- K$_{2}$HgSnS$_{4}$ [#121]: DFT (r2SCAN) formation energy -0.88 eV per atom
- PtGeSe [#29]: HSEsol formation energy -0.71 eV per atom
- WCo3 [P-6m2]: DFT (r2SCAN) formation energy 0.30 eV per atom
- Mn$_{3}$B$_{2}$ [#127]: DFT (r2SCAN) formation energy -0.30 eV per atom
- Ti$_{4}$Sn [#11]: DFT (r2SCAN) formation energy -0.27 eV per atom
- CaO3 [P-421m]: hybrid DFT (HSE06) formation energy -1.27 eV per atom
- BaSr2(AsO4)2 [R-3m]: DFT (r2SCAN) formation energy -2.51 eV per atom
- Ba$_{2}$GeSe [#63]: r²SCAN+rVV10 formation energy -1.53 eV per atom
- W$_{3}$CrB$_{3}$ [#63]: DFT (r2SCAN) formation energy -0.35 eV per atom
- Mg$_{2}$Ga [#190]: DFT (r2SCAN) formation energy -0.15 eV per atom; vs measured: formation enthalpy = -35.1 kJ/mol (referred to solid Mg and solid Ga)
- KCa$_{5}$Mg$_{5}$AlSi$_{12}$O$_{36}$ [#5]: DFT (r2SCAN) formation energy -3.15 eV per atom
- SiSeS [#14]: DFT (r2SCAN) formation energy -0.64 eV per atom
- Ba3ZnO4 [R-3c]: DFT (r2SCAN) formation energy -2.51 eV per atom
- Zn$_{5}$SeS$_{4}$ [#119]: hybrid DFT (HSE06) formation energy -0.95 eV per atom
- ZnIn$_{2}$SnP$_{4}$ [#121]: DFT (r2SCAN) formation energy -0.32 eV per atom
- YCoGa$_{3}$Ge [#107]: DFT (r2SCAN) formation energy -0.48 eV per atom